DFT results

We ran GLLB-SC on InP (R-3m) (at 12 GPa) and found that its electron effective mass m* is 0.24 m₀. Experimentally, InP (zincblende, F-43m) at ambient pressure has an electron mass of 0.0795 m_e (Gamma valley).

When MgPbSe<sub>2</sub> (R3m) is calculated with DFT (LDA), the electron effective mass m* is 0.29 m₀.

When CuKO (P4/mmm) is calculated with DFT (PBE), the electron effective mass m* is 0.54 m₀.

We ran DFT (PBE) on NaLiAg2Te2 (P-3m1) and found that its electron effective mass m* is 0.08 m₀.

When CsSbP<sub>2</sub>O<sub>8</sub> (P-3) (+1.6% uniaxial strain along [0001], other dimensions held) is calculated with DFT (PBEsol), the electron effective mass m* is 1.05 m₀.

When In<sub>2</sub>Sc<sub>2</sub>YN<sub>5</sub> (R3m) is calculated with DFT (PBE), the electron effective mass m* is 0.56 m₀.

We ran DFT (PBE) on BiLi<sub>6</sub>As (P4/mmm) and found that its electron effective mass m* is 0.35 m₀.

When SICl (R-3) is calculated with DFT (PBEsol), the electron effective mass m* is 1.99 m₀.

When Sn<sub>2</sub>PbBaO<sub>6</sub> (P4/mmm) is calculated with DFT (r2SCAN), the electron effective mass m* is 0.23 m₀.

When MnCd<sub>3</sub>Se<sub>4</sub> (Pmm2) is calculated with DFT (PBE), the electron effective mass m* is 0.12 m₀.

When Sn<sub>2</sub>GeSi<sub>7</sub> (Cm) (+2% biaxial strain in the (010) plane) is calculated with GLLB-SC, the electron effective mass m* is 0.27 m₀.

When AlGa4PAs4 (Cm) is calculated with DFT (PBE), the electron effective mass m* is 0.05 m₀.

When GeSi<sub>7</sub>C<sub>8</sub> (Cm) is calculated with DFT (r2SCAN) (remark: doubtful), the electron effective mass m* is 0.35 m₀.

When cubic perovskite CsCdF3 (Pm-3m) (+1.2% uniaxial strain along [001]) is calculated with DFT (PBE), the electron effective mass m* is 0.41 m₀.

When Sc2GaAlO6 (Cm) is calculated with optB88-vdW, the electron effective mass m* is 0.64 m₀.

We ran DFT (PBEsol) on AlGaYN<sub>3</sub> (Imm2) (at 4 GPa) (remark: doubtful) and found that its electron effective mass m* is 0.42 m₀.

When AlB<sub>3</sub>N<sub>4</sub> (R3m) (at 3 GPa) is calculated with DFT (PBE), the electron effective mass m* is 0.46 m₀.

When Al<sub>2</sub>Mg<sub>3</sub>N<sub>4</sub> (C2/c) (+2.4% uniaxial strain along [100]) is calculated with DFT (LDA), the electron effective mass m* is 0.28 m₀.

We ran DFT (PBEsol) on zinc blende aluminum monophosphide (F-43m) and found that its electron effective mass m* is 0.32 m₀.

When InYN<sub>2</sub> (R-3m) is calculated with mBJ, the electron effective mass m* is 0.24 m₀.

We ran DFT (LDA) on In<sub>2</sub>PI (P-6m2) (remark: doubtful) and found that its electron effective mass m* is 1.37 m₀.

When TiSi<sub>3</sub>C<sub>4</sub> (P3m1) (-1.5% uniaxial strain along [11-20]) is calculated with DFT (LDA), the electron effective mass m* is 0.44 m₀.

When AgLiCl<sub>2</sub> (R-3m) is calculated with r²SCAN+D3(BJ), the electron effective mass m* is 0.42 m₀.

When chromous iodide (CrI<sub>2</sub>) (P2<sub>1</sub>) (-2% uniaxial strain along [100]) is calculated with PBE+D3(BJ) (remark: doubtful: the gap is so narrow that the bands may be inverted), the electron effective mass m* is 0.88 m₀.